Simulation summary

Ta<sub>8</sub>Ru (I4/mmm, #139) | r2SCAN | shear elastic modulus 64 GPa | Young modulus 175 GPa
MgCo6Ge6 (P6/mmm) | r2SCAN | shear elastic modulus 102 GPa | Young modulus 257 GPa
Nb<sub>4</sub>InC<sub>2</sub>As (P-6m2, #187) | r2SCAN | shear elastic modulus 104 GPa | Young modulus 261 GPa
Cu<sub>2</sub>HgIn<sub>2</sub>S<sub>5</sub> (Cm, #8) | r2SCAN | shear elastic modulus 24 GPa | Young modulus 64 GPa
bismuth orthoniobate (BiNbO<sub>4</sub>) (Pnna, #52) | r2SCAN | shear elastic modulus 35 GPa | Young modulus 92 GPa
MnFe<sub>3</sub>P<sub>2</sub> (Pm, #6) | r2SCAN | shear elastic modulus 92 GPa | Young modulus 230 GPa
ytterbium dodecaboride (YbB<sub>12</sub>) (Fm-3m, #225) | r²SCAN+rVV10 | shear elastic modulus 205 GPa | Young modulus 468 GPa
Gd<sub>3</sub>Al (Pm-3m, #221) | r2SCAN | shear elastic modulus 33 GPa | Young modulus 81 GPa
NaSrTa<sub>2</sub>O<sub>6</sub> (Cmmm, #65) | r2SCAN | shear elastic modulus 105 GPa | Young modulus 262 GPa
Sc<sub>2</sub>FeRh<sub>5</sub>B<sub>2</sub> (P4/mbm, #127) | r2SCAN | shear elastic modulus 103 GPa | Young modulus 266 GPa
Ba2AlGe2 (Immm) | r2SCAN | shear elastic modulus 20 GPa | Young modulus 50 GPa
Mg<sub>4</sub>Hg<sub>11</sub>MnSe<sub>16</sub> (I-42m, #121) | r²SCAN+rVV10 | shear elastic modulus 13 GPa | Young modulus 37 GPa
Hf<sub>5</sub>N<sub>2</sub> (C2/c, #15) | LDA | shear elastic modulus 93 GPa | Young modulus 239 GPa
ScWO<sub>4</sub> (Cmmm, #65) | r²SCAN+U | shear elastic modulus 102 GPa | Young modulus 264 GPa
τ-boride V<sub>2</sub>Co<sub>21</sub>B<sub>6</sub> | r2SCAN | shear elastic modulus 108 GPa | Young modulus 281 GPa
BaGe(AsO<sub>4</sub>)<sub>2</sub> (C2/m, #12) | r2SCAN | shear elastic modulus 46 GPa | Young modulus 113 GPa
SrSbF<sub>5</sub> (Pbcm, #57) | r²SCAN+rVV10 | shear elastic modulus 22 GPa | Young modulus 58 GPa
LiMgPtSb (F-43m) | r²SCAN+rVV10 | shear elastic modulus 36 GPa | Young modulus 96 GPa
NbNi<sub>4</sub> (I4/m, #87) | r2SCAN | shear elastic modulus 78 GPa | Young modulus 210 GPa
Mg6GaGe2 (P-62m) | r2SCAN | shear elastic modulus 29 GPa | Young modulus 75 GPa
BiCoO(PO<sub>4</sub>) (P2<sub>1</sub>/c, #14) | r²SCAN+U | shear elastic modulus 45 GPa | Young modulus 115 GPa
GdH2Cl (R-3m) | r²SCAN+rVV10 | shear elastic modulus 26 GPa | Young modulus 64 GPa
Ca<sub>2</sub>Pt<sub>2</sub>Sb (C2/c, #15) | r2SCAN | shear elastic modulus 34 GPa | Young modulus 90 GPa
Sm2NiRh (P21/m) | r2SCAN | shear elastic modulus 25 GPa | Young modulus 69 GPa